Calculated properties

Crystal	Case	Functional	Remark	Effective screening length [Å]
a shorted capacitor of polar (Pca21) ZrO2 (001) between Ti-ended TiN(111) electrodes	8 cation planes thick, rock-salt TiN strained to fit the film, abrupt single-domain model, polarization counted from cubic fluorite, with 1/2 N added for each outermost cation at its top interface, at the top electrode	r²SCAN+rVV10	this method missed its lab check; a band edge is near the Fermi level in r2SCAN+rVV10, so carriers may spill into the film; includes any change in the interface's bonding	0.040